First-principles data

AlTiB2O6 in C2/c, #15 by r2SCAN+U, quasi-harmonic to first order -> average linear thermal expansion coefficient at 300 K (r2SCAN+U) 6.5 10⁻⁶/K, linear expansion coefficient α averaged over 300–1000 K using r2SCAN with a Hubbard U correction 8.6 10⁻⁶/K, thermodynamic Grüneisen parameter at 300 K from r2SCAN with a Hubbard U correction 1.40, αK_T at 300 K from r²SCAN+U 4.10 MPa/K
Pt2TiO6 in Pnma, #62 by r2SCAN+U, quasi-harmonic to first order -> average linear thermal expansion coefficient at 300 K (r2SCAN+U) 4.0 10⁻⁶/K, linear expansion coefficient α averaged over 300–1000 K using r2SCAN with a Hubbard U correction 5.4 10⁻⁶/K, thermodynamic Grüneisen parameter at 300 K from r2SCAN with a Hubbard U correction 0.49, αK_T at 300 K from r²SCAN+U 1.25 MPa/K
RhTiSbO6 in P4_2nm, #102 by r2SCAN+U, quasi-harmonic to first order -> average linear thermal expansion coefficient at 300 K (r2SCAN+U) 3.8 10⁻⁶/K, linear expansion coefficient α averaged over 300–1000 K using r2SCAN with a Hubbard U correction 5.2 10⁻⁶/K, thermodynamic Grüneisen parameter at 300 K from r2SCAN with a Hubbard U correction 0.92, αK_T at 300 K from r²SCAN+U 2.50 MPa/K
AlTiBO5 in P2_1/c, #14 by r2SCAN+U, quasi-harmonic to first order -> average linear thermal expansion coefficient at 300 K (r2SCAN+U) 4.8 10⁻⁶/K, linear expansion coefficient α averaged over 300–1000 K using r2SCAN with a Hubbard U correction 6.6 10⁻⁶/K, thermodynamic Grüneisen parameter at 300 K from r2SCAN with a Hubbard U correction 0.98, αK_T at 300 K from r²SCAN+U 2.72 MPa/K